DFT (PBEsol) gives YPO2F2 (space group P-4m2, No. 115) a DOS near EF (about ±0.2 eV) of 0.141 states/eV per atom. HSE06 hybrid DFT gives Al2STe2 (space group Imm2, No. 44) an atomic volume of 29.7 Å³/atom. r2SCAN meta-GGA gives NbNi6Al (space group P-6m2, No. 187) (remark: doubtful) an ab-plane electron-phonon resistivity at room temperature of 52.57 μΩ-cm, a phonon contribution to the c-axis resistivity at room temperature of 32.58 μΩ-cm, an electron-phonon coupling constant λ of 0.139 and an average distance an electron travels between collisions at room temperature of 13.74 nm. r2SCAN meta-GGA gives CuInGeTe3Se (space group P1, No. 1) an effective mass of electrons of 0.32 m₀.